Simulation summary

At the optB88-vdW//r²SCAN+rVV10 level, the reaction ZnEt2 → ZnEt* + Et* (ZnEt2 = diethylzinc) at a full inhibitor layer of butanethiol (bound by BuSH → C4H9S* + ½ H2; 5.9 per nm²), less one molecule per cell, on bare Mo(110) slab (slab cell with a surface area of 1.54 nm²) (remark: not checked against measurements) shows a ΔE_rxn (separated reactants → adsorbed products) of -1.13 eV.
At the optB88-vdW//r²SCAN+rVV10 level, H2 adsorbed on amorphous Al2O3 (7.2 OH per nm²) that has undergone O-H* + MoO2Br2 → O-MoO2Br* + HBr (slab cell with a surface area of 1.11 nm²) (remark: not checked against measurements; one patch of a glass that a learned potential made; the slab has a lower form) shows an energy of molecular adsorption, with negative values meaning bound of -0.13 eV.
At the rev-vdW-DF2//r²SCAN+rVV10 level, HfCl4 adsorbed on a full inhibitor layer of 3-hexyne (bound by hexyne + H* → C6H11*; 3.1 per nm²) on TiN(111), with a full layer of O in the places of the next N, and H on one O in three (1.62 nm² cell) (remark: not checked against measurements) shows an energy of molecular adsorption, with negative values meaning bound of -0.38 eV.
According to transition-state theory on ωB97M-V//r²SCAN+rVV10, the reaction O-H* + Ru(acac)2(CO)2 → O-Ru(acac)(CO)2* + Hacac (Ru(acac)2(CO)2 = bis(acetylacetonato)dicarbonylruthenium) at a full inhibitor layer of acetic acid (bound by AcOH + OH* → C2H3O2* + H2O; 0.7 per nm²) on methylated amorphous SiO2 (a model of SiOCH), with 2.8 Si-CH3 and 1.4 OH per nm² (1.45 nm² cell, gas at 10 Pa) (remark: not checked against measurements; crowded by its periodic images; from a constrained structure, not a true saddle; one patch of a glass that a learned potential made; the slab may have a lower form; the top may be a constrained point on the way into the layer; with estimated vibrations) has an activation energy for reaction out of the adsorbed state from the Arrhenius equation at 250 °C of 1.88 eV and a log10 of the first-order rate constant for reaction of the adsorbed species, in s⁻¹, at 250 °C of -6.5.